Formula & Space group & System & Functional & Energy relative to the Pmm2 order with 38% unlike pairs [meV/atom] \\
\hline
In5Ga3As8 & Pmm2 & Pmm2 order with 54% unlike pairs & SevenNet-l3i5 (machine-learned potential) & -1.591 \\